Simulation summary

crystal	space group	case	functional	remark	enthalpy relative to the Pm-3m structure [meV/atom]
alpha-Sn	Fd-3m	external pressure of 0.5 GPa	PET-MAD-S 1.6 (machine-learned potential)	-	-121.6
PbSnO3	P4mm	at 4 GPa	HSE06	doubtful: it includes the strain energy of another functional's geometry	-19.11
YAlS3	P63/mmc	at 2.5 GPa	LDA	-	-349.6
ZrSrO3	P4mm	external pressure of 5 GPa	MACE-MPA-0 (machine-learned potential)	-	-3.35
NbSrO3	Cmcm	external pressure of 5 GPa	revPBE	doubtful: it includes the strain energy of another functional's geometry	129.0
SnSrO3	Imma	external pressure of 2.5 GPa	r2SCAN	-	-32.84
Fe3Pd	Cmmm	at 3 GPa	MEAM (force field)	-	131.5
cubic perovskite ZrBaO3	-	optimized at 8 GPa from an initial R3m cell	PBE	doubtful: it includes the strain energy of another functional's geometry	-0.01